DFT results

At the r²SCAN+rVV10 level, Fm-3m MgO(100) on P42/mnm FeGa3(101), fit 2 shows a work of separation of 0.726 J/m², a shortest distance across of 2.02 Å and an interface dipole of -1.65 eV.
According to DFT (PBEsol), Hf2BiYO8 (P2) has a net moment of 0.00 μB/atom.
At the r²SCAN+rVV10 level, a ZrO2 (110) [Fm-3m]/MgSc2S4 (110) [Fd-3m] stack shows a work of separation of 1.74 J/m², a shortest distance across of 1.97 Å and an interface dipole of -1.04 eV.
At the DFT (r2SCAN) level, Al2Sc6O (Fm-3m) shows an energy of formation of -0.96 eV/atom.
According to r²SCAN+rVV10, tellurium trioxide (P6_322) has a net moment of 0.00 μB/atom.
At the r²SCAN+rVV10 with HSE06 band edges level, a SiO2 (10-10) [P3_221]/NdAlO3 (10-14) [R-3c] heterostructure (remark: 4f levels left out) shows a valence offset (film less substrate) of -1.59 eV and a conduction offset (film less substrate) of 0.596 eV.
According to DFT (r2SCAN), Nb2Sn2O7 (C2/m) has an energy of formation of -2.27 eV/atom.
At the r²SCAN+rVV10 with HSE06 band edges level, a B (01-12) [R-3m]/BeSiN2 (010) [Pna2_1] heterostructure shows a valence offset (film less substrate) of 3.58 eV and a conduction offset (film less substrate) of -0.872 eV.